DFT results

Ir in Fm-3m, Br interstitial defect (Br<sub>i</sub>), HBr/H<sub>2</sub> atmosphere at 1 bar per gas, in the absence of compound formation | DFT-r2SCAN (remark: not checked against measurements; the small cell strains the interstitial, raising its energy) | log10 of the equilibrium concentration of dissolved Br in atoms per host atom at 100 °C: -162.4 | log10 of the equilibrium concentration of dissolved Br in atoms per host atom at 400 °C: -92.6 | log10 of the equilibrium concentration of dissolved Br in atoms per host atom at 800 °C: -60.2
W in Im-3m, Br at a vacancy trap site, exposed to HBr and H<sub>2</sub> at 1 bar each, equilibrium vacancy population, compound formation suppressed | RPBE on rescaled r²SCAN geometries (remark: not checked against measurements) | log10 of the equilibrium concentration of dissolved Br in atoms per host atom at 100 °C: -76.4 | log10 of the equilibrium concentration of dissolved Br in atoms per host atom at 400 °C: -44.2 | log10 of the equilibrium concentration of dissolved Br in atoms per host atom at 800 °C: -29.1
Rh in Fm-3m, Br trapped at a vacancy, vacancies in equilibrium, under 1 bar each of HBr and H2, if no compound forms | DFT-r2SCAN (remark: not checked against measurements) | log10 of the equilibrium concentration of dissolved Br in atoms per host atom at 100 °C: -50.6 | log10 of the equilibrium concentration of dissolved Br in atoms per host atom at 400 °C: -29.8 | log10 of the equilibrium concentration of dissolved Br in atoms per host atom at 800 °C: -20.1